Zr_Si–S_O in low quartz (silica) (total spin moment of 0 μB in the 0 charge state and 1 μB in the -1 charge state) was studied in r2SCAN meta-GGA (remark: such energies were too low in their lab check), where its vertical optical ionization energy, electron to the conduction band, initial charge state -1 equals 1.71 eV and its vertical luminescence energy for valence-band hole capture, initial defect charge -1 equals 4.89 eV.
Within r2SCAN meta-GGA, N on O's site next to a vacancy of O in monoclinic HfO2 (P21/c) (on the O site with 4 Hf neighbours at a mean 2.20 Å and the O site with 3 Hf neighbours at a mean 2.08 Å, net spin 1 μB at charge +2 and 0 μB at charge +1, in a metastable form at charge +2) (remark: one charge is never the lowest (negative U); the host also self-traps holes; such energies were too low in their lab check) is found to have a vertical hole photoionization energy of the defect in charge state +2 of 1.32 eV.
Within HSE06 hybrid DFT, a Re_In center in c-indium oxide (In site in a shell of 6 O, mean radius 2.18 Å, charge states +2 and +1 with net moments of 2 μB and 3 μB respectively, the +2 state being metastable) (remark: such energies were too low in their lab check) is found to have a vertical optical ionization energy, electron to the conduction band, initial charge state +1 of 1.71 eV.
Within r2SCAN meta-GGA, B on Ga's site next to Fe on Ga's site in wurtzite GaN (P63mc) (net spin 5 μB at charge 0 and 4 μB at charge -1) (remark: such energies were too low in their lab check) is found to have a vertical optical ionization energy, electron to the conduction band, initial charge state -1 of 0.52 eV and a vertical luminescence energy for valence-band hole capture, initial defect charge -1 of 1.84 eV.
An O_N center in sinoite (disilicon dinitride oxide) (spin magnetic moments of 0 and 1 μB in charge states -1 and -2, respectively, metastable in charge state -1) was studied in HISS (remark: one charge is never the lowest (negative U); such values missed their lab check), where its vertical optical ionization energy, electron to the conduction band, initial charge state -2 equals 2.78 eV and its vertical luminescence energy for valence-band hole capture, initial defect charge -2 equals 4.65 eV.
Within HSE06 hybrid DFT, a F_O center in α-quartz germanium dioxide (P3_121) (spin magnetic moments of 1 and 0 μB in charge states 0 and -1, respectively, metastable in charge state 0) (remark: one charge is never the lowest (negative U); it has rearranged away from the named sites; such energies were too low in their lab check) is found to have a vertical optical ionization energy, electron to the conduction band, initial charge state -1 of 4.09 eV and a vertical luminescence energy for valence-band hole capture, initial defect charge -1 of 1.49 eV.
Within HISS, V_As–Zn_Ga in gallium arsenide (GaAs) (spin magnetic moments of 0 and 1 μB in charge states 0 and -1, respectively, metastable in charge state 0) (remark: one charge is never the lowest (negative U); such values missed their lab check) is found to have a vertical optical ionization energy, electron to the conduction band, initial charge state -1 of 0.82 eV and a vertical luminescence energy for valence-band hole capture, initial defect charge -1 of 0.90 eV.
Within DD-r2SCAN, a Pd_Ti center in rutile (titanium dioxide) (total spin moment of 2 μB in the +2 charge state and 1 μB in the +1 charge state) (remark: the same atoms are lower as another defect; depends on the cell's size; the host also self-traps holes; such values missed their lab check) is found to have a vertical hole photoionization energy of the defect in charge state +2 of 1.44 eV.
C on Si's site next to Ti on Si's site in β-Si3N4 (P63/m) (net spin 1 μB at charge -1 and 0 μB at charge -2, in a metastable form at charge -2) was studied in HISS (remark: it has rearranged away from the named sites; a lower electronic state was found; such values missed their lab check), where its vertical optical ionization energy, electron to the conduction band, initial charge state -2 equals 3.74 eV and its vertical luminescence energy for valence-band hole capture, initial defect charge -2 equals 2.88 eV.
Within r2SCAN meta-GGA, V_Ga–F_O in monoclinic gallium oxide (Ga site with 4 O neighbours at a mean 1.84 Å and O site with 3 Ga neighbours at a mean 1.91 Å, magnetic moment 3 μ_B at q = +1 and 2 μ_B at q = 0, metastable configuration at q = +1) (remark: one charge would lose its carrier to a band; the host also self-traps holes; such energies were too low in their lab check) is found to have a vertical hole photoionization energy of the defect in charge state +1 of 0.63 eV.
Within r2SCAN meta-GGA, V_O–Sc_Hf in HZO (HfZrO4) (Pc) (2Hf+1Zr-coordinated O site (mean 2.11 Å), net spin polarization 1 μB in the -2 charge state and 0 μB in the -3 charge state, -2 state taken in its metastable configuration) (remark: the pair isn't bound at some charges; such energies were too low in their lab check) is found to have a vertical optical ionization energy, electron to the conduction band, initial charge state -3 of 0.99 eV.
Ti_Si–Ge_Si in 4H-silicon carbide (P6_3mc) (at the h site of Si and the k site of Si, spin moment 0 μB in charge state 0 and 1 μB in charge state -1) was studied in r2SCAN meta-GGA (remark: the pair isn't bound at some charges; one charge would lose its carrier to a band; such energies were too low in their lab check), where its vertical optical ionization energy, electron to the conduction band, initial charge state -1 equals 0.21 eV and its vertical luminescence energy for valence-band hole capture, initial defect charge -1 equals 2.40 eV.
Within HSE06 hybrid DFT, a Pt_Zr center in monoclinic zirconia (P2_1/c) (total spin moment of 2 μB in the +2 charge state and 1 μB in the +1 charge state) (remark: the same atoms are lower as another defect; the host also self-traps holes; such energies were too low in their lab check) is found to have a vertical hole photoionization energy of the defect in charge state +2 of 1.08 eV.
Within r2SCAN meta-GGA, Os on Sn's site in rutile SnO2 (P42/mnm) (net spin 3 μB at charge +1 and 2 μB at charge 0) (remark: such energies were too low in their lab check) is found to have a vertical optical ionization energy, electron to the conduction band, initial charge state 0 of 0.96 eV and a vertical luminescence energy for valence-band hole capture, initial defect charge 0 of 0.82 eV.